Relaxed structures from a DFT study of these cases:
- methoxo(methyl)bis(methylcyclopentadienyl)hafnium adsorbed on α-cristobalite SiO2(101) with 4.9 single silanols per nm²
- the reaction O-H* + Hf(MeCp)2Me(OMe) → O-Hf(MeCp)2Me* + MeOH (Hf(MeCp)2Me(OMe) = methoxo(methyl)bis(methylcyclopentadienyl)hafnium) on α-cristobalite SiO2(101) with 4.9 single silanols per nm²
- the reaction O-H* + Hf(MeCp)2Me(OMe) → O-Hf(MeCp)2(OMe)* + CH4 (Hf(MeCp)2Me(OMe) = methoxo(methyl)bis(methylcyclopentadienyl)hafnium) on α-cristobalite SiO2(101) with 4.9 single silanols per nm²

They can include metastable forms and reference structures, such as a clean host or a free molecule. Learned potentials proposed many of the starting structures, and made any amorphous part.

A slab (H16O64Si32), relaxed in r2SCAN+rVV10 with the first 40 atoms held:
112
Lattice="12.8567 0 0 -2.0524 12.6918 0 0 0 30" pbc="T T F"
H 7.08 2.814 6
H 3.353 5.987 6
H -0.375 9.16 6
H 8.755 12.333 6
H 1.73 0.184 6.474
H 10.859 3.357 6.474
H 7.132 6.53 6.474
H 3.405 9.703 6.474
O 5.86 1.102 7.332
O 2.133 4.275 7.332
O 11.262 7.448 7.332
O 7.535 10.621 7.332
Si 6.589 2.542 7.355
Si 2.862 5.715 7.355
Si -0.866 8.888 7.355
Si 8.264 12.061 7.355
Si 2.254 0.294 7.843
O 9.266 0.518 7.774
Si 11.383 3.467 7.843
O 5.539 3.691 7.774
Si 7.656 6.64 7.843
O 1.812 6.864 7.774
Si 3.929 9.813 7.843
O 10.942 10.037 7.774
O 0 2.816 7.898
O 9.129 5.989 7.898
O 5.402 9.162 7.898
O 1.675 12.335 7.898
Si 5.232 0.017 8.345
O 2.383 1.84 8.29
Si 1.505 3.19 8.345
O 11.512 5.013 8.29
Si 10.634 6.363 8.345
O 7.785 8.186 8.29
Si 6.907 9.536 8.345
O 4.058 11.358 8.29
O 7.806 2.577 8.414
O 4.078 5.75 8.414
O 0.351 8.923 8.414
O 9.48 12.096 8.414
Si 9.1 1.718 8.85
O 10.408 2.668 8.866
Si 5.38 4.893 8.853
O 6.681 5.849 8.863
Si 1.651 8.066 8.855
O 2.953 9.02 8.863
Si 10.779 11.24 8.855
O -0.775 12.194 8.865
O 5.253 0.661 9.821
O 1.529 3.798 9.84
O 10.661 7 9.826
O 6.939 10.18 9.821
O 8.856 1.144 10.339
O 5.201 4.326 10.353
O 1.462 7.503 10.359
O 10.585 10.687 10.363
O 9.235 5.307 11.238
O 5.475 8.507 11.216
O 1.739 11.691 11.23
Si 4.582 0.415 11.262
O 0.05 2.177 11.295
Si 0.88 3.572 11.297
Si 9.997 6.736 11.267
Si 6.26 9.923 11.256
O 3.57 1.623 11.604
O -0.12 4.8 11.613
O 8.965 7.932 11.603
O 5.238 11.124 11.59
Si 9.359 1.32 11.865
Si 5.674 4.539 11.889
Si 1.936 7.716 11.895
Si 11.048 10.871 11.905
O 10.829 0.674 12.019
O 7.147 3.929 12.138
O 3.409 7.108 12.138
O -0.329 10.28 12.139
O 9.505 2.878 12.268
O 5.791 6.106 12.267
O 2.047 9.282 12.276
O -1.718 12.428 12.342
O 5.745 0.421 12.385
Si 12.342 1.11 12.37
O 2.034 3.573 12.427
Si 8.7 4.274 12.377
O 11.156 6.769 12.396
Si 4.957 7.482 12.368
O 7.418 9.93 12.387
Si 1.217 10.662 12.375
Si 8.733 9.059 12.745
Si 5.002 12.237 12.745
O 8.331 0.536 12.839
Si 3.376 2.73 12.78
O 4.617 3.767 12.829
Si -0.37 5.92 12.756
O 0.887 6.933 12.845
O 10.005 10.054 12.837
O 12.472 1.849 13.818
O 8.94 4.96 13.837
O 5.184 8.194 13.82
O 1.428 11.368 13.831
H 3.232 1.047 14.236
O 3.211 2.009 14.217
H 9.848 4.92 14.169
O -0.717 5.198 14.175
H 6.084 8.141 14.169
O 8.38 8.341 14.163
H 2.331 11.352 14.176
O 4.648 11.5 14.153
H 8.747 7.464 14.322
H 4.964 10.596 14.27
H -0.281 4.359 14.357
H 12.577 1.301 14.598

A slab (C13H32HfO64Si32), relaxed in r2SCAN+rVV10 with the first 40 atoms held:
142
Lattice="12.8567 0 0 -2.0524 12.6918 0 0 0 30" pbc="T T F"
H 7.08 2.814 6
H 3.353 5.987 6
H -0.375 9.16 6
H 8.755 12.333 6
H 1.73 0.184 6.474
H 10.859 3.357 6.474
H 7.132 6.53 6.474
H 3.405 9.703 6.474
O 5.86 1.102 7.332
O 2.133 4.275 7.332
O 11.262 7.448 7.332
O 7.535 10.621 7.332
Si 6.589 2.542 7.355
Si 2.862 5.715 7.355
Si -0.866 8.888 7.355
Si 8.264 12.061 7.355
Si 2.254 0.294 7.843
O 9.266 0.518 7.774
Si 11.383 3.467 7.843
O 5.539 3.691 7.774
Si 7.656 6.64 7.843
O 1.812 6.864 7.774
Si 3.929 9.813 7.843
O 10.942 10.037 7.774
O 0 2.816 7.898
O 9.129 5.989 7.898
O 5.402 9.162 7.898
O 1.675 12.335 7.898
Si 5.232 0.017 8.345
O 2.383 1.84 8.29
Si 1.505 3.19 8.345
O 11.512 5.013 8.29
Si 10.634 6.363 8.345
O 7.785 8.186 8.29
Si 6.907 9.536 8.345
O 4.058 11.358 8.29
O 7.806 2.577 8.414
O 4.078 5.75 8.414
O 0.351 8.923 8.414
O 9.48 12.096 8.414
Si 9.111 1.721 8.847
Si 1.647 8.063 8.849
Si 10.776 11.238 8.845
O 10.408 2.681 8.862
Si 5.378 4.894 8.856
O 6.681 5.847 8.863
O 2.951 9.018 8.867
O -0.773 12.188 8.866
O 1.539 3.848 9.813
O 10.662 7.012 9.82
O 6.946 10.155 9.833
O 5.229 0.614 9.853
O 8.966 1.136 10.343
O 1.421 7.476 10.336
O 10.534 10.657 10.329
O 5.197 4.338 10.364
O 0.156 2.124 11.216
O 9.225 5.355 11.249
Si 4.642 0.389 11.343
Si 0.892 3.566 11.255
Si 10.015 6.767 11.273
O 5.481 8.534 11.293
Si 6.308 9.928 11.294
O 1.788 11.672 11.379
O -0.164 4.732 11.611
O 9 7.968 11.625
O 5.317 11.156 11.621
O 3.637 1.6 11.72
Si 11.09 10.832 11.835
Si 9.469 1.373 11.863
Si 5.701 4.543 11.893
Si 1.949 7.629 11.857
O -0.312 10.142 11.943
O 3.427 7.008 11.999
O 10.938 0.752 12.135
O 7.169 3.907 12.107
O 9.581 2.942 12.219
O -1.591 12.391 12.223
O 5.817 6.102 12.3
O 2.062 9.184 12.289
O 5.83 0.395 12.438
Si 12.5 1.084 12.355
O 2.064 3.611 12.362
Si 8.712 4.295 12.364
O 11.193 6.765 12.38
Si 4.937 7.456 12.377
O 7.473 9.921 12.415
Si 1.194 10.544 12.366
Si -0.371 5.871 12.747
O 8.414 0.627 12.822
Si 3.382 2.784 12.798
O 0.929 6.831 12.83
Si 8.81 9.084 12.788
O 10.064 10.103 12.843
Si 5.13 12.256 12.799
O 4.669 3.76 12.863
O -0.102 1.753 13.822
O 8.874 4.928 13.854
O 5.092 8.04 13.881
O 1.257 11.162 13.872
H 0.811 1.731 14.146
H 4.923 8.973 14.055
H 9.778 5.049 14.174
O -0.733 5.169 14.172
O 5.045 11.547 14.226
O 2.972 2.211 14.261
H -0.345 4.304 14.345
H 8.184 7.593 14.32
O 8.698 8.403 14.252
H 7.95 11.937 14.431
H 1.074 10.556 14.593
H 6.423 1.95 14.679
H 3.644 1.812 14.83
H 4.55 0.01 14.926
H 9.15 2.16 15.007
H 10.852 1.942 15.38
C 7.716 11.962 15.485
C 6.127 1.456 15.595
C 5.11 0.469 15.729
C 9.845 1.852 15.792
H 7.517 9.811 15.984
Hf 5.285 12.043 16.145
C 9.605 0.449 16.258
C 7.48 10.841 16.306
H 3.45 9.93 16.529
H 9.753 2.56 16.617
H 5.089 9.287 16.641
C 6.688 1.666 16.871
C 4.447 10.122 16.94
H 1.552 11.176 16.97
C 5.039 0.078 17.087
H 7.478 2.361 17.104
C 9.281 0.03 17.578
C 7.177 11.311 17.607
C 1.957 11.88 17.696
C 6.042 0.798 17.783
H 4.356 10.07 18.029
H 1.123 12.482 18.068
H 9.106 0.691 18.415
H 6.941 10.698 18.463
H 2.354 11.306 18.532
H 6.251 0.718 18.841

A slab (C13H32HfO64Si32), relaxed in r2SCAN+rVV10 with the first 40 atoms held:
142
Lattice="12.8567 0 0 -2.0524 12.6918 0 0 0 30" pbc="T T F"
H 7.08 2.814 6
H 3.353 5.987 6
H -0.375 9.16 6
H 8.755 12.333 6
H 1.73 0.184 6.474
H 10.859 3.357 6.474
H 7.132 6.53 6.474
H 3.405 9.703 6.474
O 5.86 1.102 7.332
O 2.133 4.275 7.332
O 11.262 7.448 7.332
O 7.535 10.621 7.332
Si 6.589 2.542 7.355
Si 2.862 5.715 7.355
Si -0.866 8.888 7.355
Si 8.264 12.061 7.355
Si 2.254 0.294 7.843
O 9.266 0.518 7.774
Si 11.383 3.467 7.843
O 5.539 3.691 7.774
Si 7.656 6.64 7.843
O 1.812 6.864 7.774
Si 3.929 9.813 7.843
O 10.942 10.037 7.774
O 0 2.816 7.898
O 9.129 5.989 7.898
O 5.402 9.162 7.898
O 1.675 12.335 7.898
Si 5.232 0.017 8.345
O 2.383 1.84 8.29
Si 1.505 3.19 8.345
O 11.512 5.013 8.29
Si 10.634 6.363 8.345
O 7.785 8.186 8.29
Si 6.907 9.536 8.345
O 4.058 11.358 8.29
O 7.806 2.577 8.414
O 4.078 5.75 8.414
O 0.351 8.923 8.414
O 9.48 12.096 8.414
Si 1.645 8.064 8.848
Si 9.105 1.721 8.852
O 10.409 2.673 8.865
Si 5.377 4.894 8.855
O 6.682 5.847 8.864
O 2.954 9.013 8.866
Si 10.782 11.239 8.852
O -0.774 12.195 8.864
O 5.239 0.647 9.828
O 1.552 3.825 9.823
O 10.681 6.99 9.826
O 6.931 10.148 9.843
O 1.389 7.488 10.334
O 8.906 1.17 10.358
O 5.185 4.345 10.362
O 10.599 10.676 10.355
O 0.111 2.147 11.245
Si 4.624 0.376 11.294
Si 0.909 3.558 11.27
O 9.259 5.305 11.261
Si 10.045 6.721 11.276
O 5.523 8.465 11.282
Si 6.308 9.881 11.308
O 1.839 11.622 11.293
O -0.119 4.752 11.611
O 9.021 7.918 11.614
O 3.584 1.554 11.662
O 5.291 11.075 11.685
Si 1.952 7.629 11.841
Si 9.425 1.336 11.881
Si 5.693 4.504 11.891
O 3.423 6.974 11.913
Si -1.742 10.858 11.88
O 10.899 0.702 12.055
O 7.174 3.885 12.062
O -0.273 10.222 12.075
O 9.546 2.888 12.334
O 2.104 9.181 12.276
O -1.635 12.415 12.302
O 5.825 0.412 12.372
Si 12.436 1.097 12.361
O 2.07 3.557 12.389
Si 8.708 4.267 12.382
O 5.797 6.054 12.355
O 11.211 6.738 12.392
Si 4.916 7.407 12.354
O 7.487 9.872 12.421
Si 1.271 10.567 12.39
O 8.409 0.536 12.847
Si 3.392 2.709 12.791
O 4.682 3.679 12.839
Si -0.333 5.869 12.765
O 0.957 6.837 12.842
Si 8.832 9.036 12.763
O 10.07 10.073 12.832
Si 5.07 12.233 12.803
O -0.182 1.718 13.849
O 4.969 8.043 13.85
O 8.959 4.896 13.866
O 1.398 11.184 13.885
H -0.344 2.658 13.994
H 8.641 5.791 14.043
H 4.537 8.895 13.979
O -0.586 5.107 14.184
O 8.7 8.198 14.15
H 2.282 11.358 14.228
O 4.812 11.59 14.244
O 3.219 2.078 14.271
H 2.382 1.631 14.435
H 6.189 1.763 14.519
H 11.353 5.129 14.478
H 7.849 11.415 14.461
H 8.486 8.688 14.952
H 6.441 9.252 15.268
C 7.554 11.182 15.476
H 10.736 1.01 15.617
C 6.385 1.541 15.557
H 8.516 2.133 15.802
C 6.831 10.037 15.902
H 4.443 0.724 16.242
C 7.615 1.719 16.23
Hf 5.269 11.963 16.159
C 5.465 0.988 16.467
H 3.849 9.569 16.518
C 10.683 0.554 16.605
C 7.787 12.014 16.595
H 2.692 10.895 16.696
H 11.707 0.301 16.893
C 3.703 10.563 16.958
H 10.319 1.298 17.316
C 6.609 10.163 17.292
C 7.427 1.311 17.58
C 6.099 0.855 17.732
C 7.182 11.383 17.715
H 6.071 9.463 17.911
H 3.716 10.423 18.042
H 8.167 1.355 18.366
H 7.189 11.761 18.727
H 2.591 12.406 18.82
C 5.45 0.423 19.005
H 5.021 1.286 19.521
H 4.113 12.647 19.684

A slab (H16O64Si32), relaxed in r2SCAN+rVV10 with the first 40 atoms held:
112
Lattice="12.8567 0 0 -2.0524 12.6918 0 0 0 30" pbc="T T F"
H 7.08 2.814 6
H 3.353 5.987 6
H -0.375 9.16 6
H 8.755 12.333 6
H 1.73 0.184 6.474
H 10.859 3.357 6.474
H 7.132 6.53 6.474
H 3.405 9.703 6.474
O 5.86 1.102 7.332
O 2.133 4.275 7.332
O 11.262 7.448 7.332
O 7.535 10.621 7.332
Si 6.589 2.542 7.355
Si 2.862 5.715 7.355
Si -0.866 8.888 7.355
Si 8.264 12.061 7.355
Si 2.254 0.294 7.843
O 9.266 0.518 7.774
Si 11.383 3.467 7.843
O 5.539 3.691 7.774
Si 7.656 6.64 7.843
O 1.812 6.864 7.774
Si 3.929 9.813 7.843
O 10.942 10.037 7.774
O 0 2.816 7.898
O 9.129 5.989 7.898
O 5.402 9.162 7.898
O 1.675 12.335 7.898
Si 5.232 0.017 8.345
O 2.383 1.84 8.29
Si 1.505 3.19 8.345
O 11.512 5.013 8.29
Si 10.634 6.363 8.345
O 7.785 8.186 8.29
Si 6.907 9.536 8.345
O 4.058 11.358 8.29
O 7.806 2.577 8.414
O 4.078 5.75 8.414
O 0.351 8.923 8.414
O 9.48 12.096 8.414
Si 1.648 8.066 8.846
Si 9.104 1.72 8.857
O 10.408 2.673 8.864
Si 5.373 4.892 8.852
O 6.68 5.844 8.866
O 2.955 9.016 8.865
Si 10.782 11.239 8.85
O -0.774 12.196 8.863
O 5.275 0.666 9.819
O 1.518 3.834 9.824
O 10.668 6.981 9.834
O 6.945 10.138 9.844
O 5.137 4.335 10.349
O 1.42 7.49 10.333
O 10.613 10.66 10.349
O 8.91 1.162 10.362
O 1.818 11.643 11.207
Si 4.622 0.384 11.261
O 0.092 2.165 11.253
Si 0.874 3.583 11.279
O 9.212 5.331 11.277
Si 10.027 6.73 11.289
O 5.519 8.469 11.295
Si 6.315 9.88 11.303
O 3.579 1.561 11.616
O -0.139 4.783 11.647
O 9.014 7.948 11.619
O 5.299 11.088 11.642
Si 1.955 7.673 11.846
Si 9.403 1.346 11.897
Si 5.656 4.475 11.875
Si -1.732 10.881 11.87
O 7.133 3.85 12
O 3.415 6.998 11.988
O 10.878 0.727 12.096
O -0.26 10.263 12.106
O 2.123 9.232 12.238
O -1.633 12.444 12.247
O 9.502 2.901 12.323
O 5.775 6.026 12.342
Si 1.293 10.613 12.349
O 5.786 0.399 12.383
Si 12.417 1.116 12.374
O 2.059 3.581 12.379
Si 8.649 4.27 12.373
O 11.181 6.736 12.417
Si 4.931 7.404 12.36
O 7.475 9.876 12.433
O 8.372 0.534 12.848
Si 3.352 2.693 12.754
O 4.642 3.667 12.841
Si -0.329 5.913 12.799
O 0.922 6.936 12.836
Si 8.839 9.073 12.768
O 10.087 10.097 12.833
Si 5.05 12.232 12.762
O 5.057 8.143 13.81
O 1.516 11.3 13.812
O 12.567 1.766 13.853
O 8.807 4.882 13.866
H 8.622 5.816 14.014
H 2.425 11.279 14.144
H 0.607 1.896 14.187
O 2.998 1.982 14.174
O 8.688 8.319 14.206
O 4.685 11.526 14.186
H 3.311 1.081 14.309
O -0.429 5.272 14.277
H 11.847 4.516 14.402
H 5.097 10.674 14.363
H 5.01 7.594 14.595
H 9.367 8.501 14.859

A slab (C13H32HfO65Si32), relaxed in r2SCAN+rVV10 with the first 40 atoms held:
143
Lattice="12.8567 0 0 -2.0524 12.6918 0 0 0 30" pbc="T T F"
H 7.08 2.814 6
H 3.353 5.987 6
H -0.375 9.16 6
H 8.755 12.333 6
H 1.73 0.184 6.474
H 10.859 3.357 6.474
H 7.132 6.53 6.474
H 3.405 9.703 6.474
O 5.86 1.102 7.332
O 2.133 4.275 7.332
O 11.262 7.448 7.332
O 7.535 10.621 7.332
Si 6.589 2.542 7.355
Si 2.862 5.715 7.355
Si -0.866 8.888 7.355
Si 8.264 12.061 7.355
Si 2.254 0.295 7.843
O 9.267 0.518 7.774
Si 11.383 3.467 7.843
O 5.539 3.691 7.774
Si 7.656 6.64 7.843
O 1.812 6.864 7.774
Si 3.929 9.813 7.843
O 10.941 10.037 7.774
O 0 2.816 7.898
O 9.129 5.989 7.898
O 5.402 9.162 7.898
O 1.675 12.335 7.898
Si 5.232 0.017 8.345
O 2.383 1.84 8.29
Si 1.505 3.19 8.345
O 11.512 5.013 8.29
Si 10.634 6.363 8.345
O 7.785 8.186 8.29
Si 6.907 9.536 8.345
O 4.058 11.358 8.29
O 7.806 2.577 8.414
O 4.078 5.75 8.414
O 0.351 8.923 8.414
O 9.481 12.096 8.414
Si 5.381 4.895 8.847
Si 9.105 1.719 8.854
O 10.407 2.675 8.863
O 6.68 5.852 8.861
Si 1.65 8.064 8.852
O 2.952 9.021 8.863
Si 10.778 11.237 8.852
O -0.774 12.19 8.865
O 5.219 0.637 9.838
O 1.538 3.832 9.823
O 10.653 6.998 9.827
O 6.936 10.184 9.82
O 5.211 4.318 10.342
O 1.461 7.481 10.347
O 10.564 10.656 10.344
O 8.916 1.151 10.356
O 0.057 2.164 11.198
O 9.158 5.358 11.239
O 5.409 8.571 11.219
Si 6.237 9.962 11.249
Si 4.563 0.451 11.304
Si 0.852 3.579 11.256
Si 9.968 6.762 11.262
O 1.715 11.732 11.341
O 3.584 1.686 11.637
O -0.174 4.791 11.57
O 8.962 7.981 11.588
O 5.245 11.192 11.565
Si 9.381 1.373 11.893
Si 5.646 4.581 11.877
Si 1.914 7.708 11.886
Si 11.036 10.864 11.879
O 10.854 0.771 12.149
O -0.359 10.23 12.112
O 7.103 3.956 12.197
O 5.792 6.158 12.204
O 3.387 7.106 12.159
O 2.024 9.274 12.245
O -1.69 12.432 12.241
Si 12.409 1.131 12.346
O 9.483 2.942 12.26
O 5.749 0.464 12.41
O 1.969 3.586 12.418
Si 8.66 4.321 12.388
O 11.122 6.758 12.399
Si 4.932 7.514 12.357
O 7.383 9.947 12.392
Si 1.172 10.639 12.413
Si -0.4 5.902 12.728
Si 8.712 9.094 12.74
Si 5.015 12.282 12.743
O 8.332 0.594 12.846
Si 3.335 2.786 12.816
O 4.55 3.871 12.815
O 0.858 6.914 12.824
O 9.973 10.101 12.834
O -0.183 1.826 13.8
O 8.928 5.007 13.846
O 5.174 8.187 13.826
O 1.284 11.214 13.925
H 0.741 1.812 14.091
O -0.721 5.155 14.144
O 4.707 11.519 14.147
O 3.146 2.099 14.238
H 9.841 4.953 14.163
H 6.085 8.148 14.151
O 8.363 8.353 14.15
H 4.967 10.593 14.219
H 2.149 11.526 14.212
H 6.093 2.56 14.285
H -0.347 4.273 14.253
H 8.743 7.48 14.294
H 2.962 6.094 14.819
H 5.385 5.332 14.861
C 5.915 2.552 15.349
H 7.009 5.342 15.543
H 1.532 0.148 15.61
H 5.795 0.369 15.798
C 5.962 5.116 15.761
C 2.606 5.739 15.792
H 1.515 5.843 15.809
O 2.984 4.415 15.994
C 5.743 1.39 16.148
H 0.282 2.491 16.125
Hf 3.509 2.583 16.18
C 5.815 3.691 16.175
C 1.706 0.801 16.453
H 5.619 5.789 16.547
H 3.029 6.389 16.567
C 1.07 2.041 16.711
C 2.661 0.587 17.463
C 5.542 1.811 17.476
C 5.549 3.227 17.491
H 1.265 12.426 17.544
H 0.76 4.554 17.819
C 1.614 2.592 17.894
H 5.389 1.168 18.328
C 2.61 1.7 18.35
H 5.409 3.859 18.358
C 1.194 3.868 18.546
H 2.035 4.371 19.025
H 3.207 1.835 19.24
H 0.441 3.676 19.315

A slab (C13H32HfO65Si32), relaxed in r2SCAN+rVV10 with the first 40 atoms held:
143
Lattice="12.8567 0 0 -2.0524 12.6918 0 0 0 30" pbc="T T F"
H 7.08 2.814 6
H 3.353 5.987 6
H -0.375 9.16 6
H 8.755 12.333 6
H 1.73 0.184 6.474
H 10.859 3.357 6.474
H 7.132 6.53 6.474
H 3.405 9.703 6.474
O 5.86 1.102 7.332
O 2.133 4.275 7.332
O 11.262 7.448 7.332
O 7.535 10.621 7.332
Si 6.589 2.542 7.355
Si 2.862 5.715 7.355
Si -0.866 8.888 7.355
Si 8.264 12.061 7.355
Si 2.254 0.294 7.843
O 9.266 0.518 7.774
Si 11.383 3.467 7.843
O 5.539 3.691 7.774
Si 7.656 6.64 7.843
O 1.812 6.864 7.774
Si 3.929 9.813 7.843
O 10.942 10.037 7.774
O 0 2.816 7.898
O 9.129 5.989 7.898
O 5.402 9.162 7.898
O 1.675 12.335 7.898
Si 5.232 0.017 8.345
O 2.383 1.84 8.29
Si 1.505 3.19 8.345
O 11.512 5.013 8.29
Si 10.634 6.363 8.345
O 7.785 8.186 8.29
Si 6.907 9.536 8.345
O 4.058 11.358 8.29
O 7.806 2.577 8.414
O 4.078 5.75 8.414
O 0.351 8.923 8.414
O 9.48 12.096 8.414
Si 9.101 1.721 8.844
O 10.409 2.669 8.867
Si 5.378 4.894 8.854
O 6.682 5.848 8.864
Si 1.649 8.067 8.859
O 2.956 9.015 8.865
Si 10.775 11.238 8.855
O -0.773 12.187 8.866
O 5.273 0.622 9.842
O 1.557 3.804 9.836
O 10.677 6.992 9.827
O 6.952 10.161 9.828
O 8.843 1.162 10.333
O 5.193 4.34 10.359
O 1.443 7.531 10.372
O 10.533 10.688 10.355
O 0.166 2.079 11.245
O 9.265 5.274 11.229
O 5.557 8.432 11.243
Si 4.652 0.331 11.301
Si 0.944 3.501 11.294
Si 10.043 6.696 11.273
Si 6.321 9.861 11.273
O 1.837 11.593 11.268
O 9.009 7.874 11.644
O 5.276 11.035 11.632
O 3.614 1.505 11.673
O -0.1 4.682 11.655
Si 9.418 1.302 11.835
O 10.886 0.646 11.889
Si 5.693 4.48 11.892
Si 1.951 7.67 11.906
Si 11.071 10.82 11.876
O -0.305 10.195 11.961
O 7.181 3.872 12.074
O 3.441 7.067 12.05
Si 12.387 1.053 12.331
O 9.557 2.85 12.297
O 5.828 0.327 12.419
O 2.098 3.496 12.42
Si 8.728 4.233 12.355
O 5.792 6.03 12.365
O 11.217 6.687 12.384
Si 4.979 7.424 12.379
O 2.028 9.205 12.413
O 7.488 9.882 12.387
Si 1.202 10.596 12.383
O -1.686 12.361 12.367
O 8.416 0.505 12.819
Si 3.414 2.629 12.834
O 4.684 3.649 12.829
Si -0.325 5.829 12.774
Si 8.795 9.013 12.778
O 10.087 9.977 12.847
Si 5.113 12.174 12.764
O 0.96 6.804 12.851
O 12.427 1.707 13.812
O 9.022 4.865 13.833
O 5.225 8.085 13.85
H 12.33 2.66 13.918
O 1.294 11.281 13.853
H 1.049 12.213 13.937
H 8.696 5.754 14.018
H 4.924 8.99 14.005
O 3.234 1.918 14.247
O -0.58 5.11 14.218
O 8.534 8.277 14.208
O 4.998 11.353 14.164
H 3.258 5.552 14.299
H 6.178 1.996 14.366
H 11.347 5.094 14.479
H 7.613 8.298 14.494
H 4.936 11.866 14.977
H 6.416 4.603 15.309
C 5.977 1.84 15.416
C 3.161 5.48 15.388
H 0.907 0.971 15.534
H 3.026 12.477 15.472
H 2.088 5.487 15.621
O 3.794 4.321 15.847
H 3.626 6.368 15.83
C 5.414 0.668 16.001
H 0.695 3.585 16.036
Hf 3.63 2.423 16.171
H 7.831 4.127 16.253
C 6.739 4.166 16.255
C 1.312 1.472 16.397
C 6.168 2.801 16.429
C 1.204 2.859 16.656
H 6.417 4.83 17.057
C 2.093 0.895 17.416
C 5.258 0.911 17.38
H 0.307 12.543 17.496
C 5.686 2.238 17.639
C 1.89 3.144 17.868
H 2.076 5.287 17.859
H 4.85 0.223 18.103
C 2.45 1.93 18.325
H 5.689 2.731 18.601
C 1.977 4.462 18.563
H 3.036 1.815 19.225
H 2.829 4.494 19.244
H 1.075 4.64 19.155
